DFT results

monoclinic Co2PtNiSi4 (Pm), [010] axis strained by +2.4%, remaining dimensions unchanged
functional: PBEsol
density of states within about 0.2 eV of the Fermi energy: 0.221 states/eV per atom
energy difference ΔE with respect to the unstrained lattice: 5.094 meV atom⁻¹
uniaxial stress (tension positive): 5.869 GPa